We ran r2SCAN+SOC on the (110) surface of Ca2MgAu [P4/mmm] (10.2 Å film) (remark: doubtful) and found that its DOS near E_F (about ±0.2 eV) is 0.743 states/eV per atom.

We ran SOGGA on a neutral Tl-on-Fr antisite in FrTl2Cl3 [I4/mmm] (30-atom cell, from the pure elements) and found that its defect formation energy is 1.74 eV.

When the (110) surface of cubic SmH₂ (film thickness 9.6 Å) is calculated with DFT (PBEsol), the vertical distance between the film's topmost and bottommost nuclei is 7.748 Å and the shortest nearest-neighbor distance is 2.261 Å.

We ran DFT (PBEsol) on the (110) surface of Ti5Co4Al [P4/mmm] (4.1 Å film) and found that its surface energy is 1.94 J/m2.

When a Mg atom occupying an Ag lattice site (MgAg) in tetragonal AgZn₂GaO₄ [I4̄2m, no. 121] (1 in every 4 substituted) is calculated with DFT (r2SCAN), the lattice parameter a is 4.779 Å, the lattice parameter c is 8.730 Å, the average bond length at the dopant site (4 nearest neighbors) is 2.040 Å and the relative change in mean atomic volume is -0.883 %.

When Se substituting for O (next to 4 Sc) in ScO2 [C2/m] (1 in 16) is calculated with r2SCAN+D3(BJ)-ATM, the energy of substitution is 6.61 eV.

We ran DFT (PBEsol) on a Ti atom occupying a Ca lattice site (TiCa) in hexagonal CaCo₃Ga₂ [P6/mmm, no. 191] (1 in every 6 substituted) and found that its lattice parameter a is 5.075 Å, its lattice parameter c is 3.825 Å, its average bond length at the dopant site (18 nearest neighbors) is 3.096 Å and its relative change in mean atomic volume is -1.441 %.

We ran DFT (r2SCAN) on FeSi-type RuSi [P2₁3, no. 198] and found that its mean atomic volume is 13.0 Å3/atom.